Crystal & Symmetry & Case & Theory & Remark & Result \\
\hline
AlGa$_{2}$Sb$_{3}$ & I-4m2, No. 119 & +1.2% uniaxial strain along [100] & r²SCAN & - & energy relative to the unstrained cell 1.087 meV/atom; uniaxial stress, positive in tension 1.023 GPa \\
ZnAl4Sb4S & R3m & +2.25% shear strain between [0001] and [1-100] & r2SCAN+D3(BJ)-ATM & - & energy relative to the unstrained cell 1.187 meV/atom; shear stress 0.613 GPa \\
AlFeMnW & F-43m, No. 216 & +2% biaxial strain in the (001) plane, other dimensions held & HSE06 & - & energy relative to the unstrained cell 19.13 meV/atom; mean in-plane stress, positive in tension 12.05 GPa \\
GaAg$_{2}$Sr & R-3m, No. 166 & +1.6% uniaxial strain along [1-100], other dimensions held & r2SCAN+D3(BJ)-ATM & doubtful & energy relative to the unstrained cell 1.854 meV/atom \\
In$_{2}$YNaBr$_{6}$ & R3, No. 146 & +1.8% shear strain between [0001] and [11-20] & PET-MAD-S 1.6 (machine-learned potential) & - & energy relative to the unstrained cell 0.268 meV/atom; shear stress 0.139 GPa \\
ordered ZnS$_{0.5}$Te$_{0.5}$ & P3m1, No. 156 & +1.2% biaxial strain in the (11-20) plane & PBEsol & - & energy relative to the unstrained cell 2.336 meV/atom; mean in-plane stress, positive in tension 1.326 GPa \\
Mg3N2 & R-3c & +1% uniaxial strain along [0001], other dimensions held & PET-MAD-S 1.6+D3(BJ) (machine-learned potential) & - & energy relative to the unstrained cell 0.751 meV/atom; uniaxial stress, positive in tension 2.046 GPa \\
HgK$_{2}$SiSe$_{4}$ & I-42m, No. 121 & +2.4% uniaxial strain along [001] & vdW-DF2 & - & energy relative to the unstrained cell 2.977 meV/atom; uniaxial stress, positive in tension 1.326 GPa \\